Simulation summary

Within r2SCAN, AuGeHo (P63mc, #186) is found to have a field gradient Vzz (Ge) of 4.10 ×10²¹ V/m², a field gradient's asymmetry (Ge) of 0.00, a quadrupole coupling size (Ge) of 19.4 MHz and a highest NQR line (Ge) of 3.24 MHz.
Within r2SCAN+rVV10, BBr4Li (P-42c, #112) is found to have a volume of 27.2 Å³ per atom.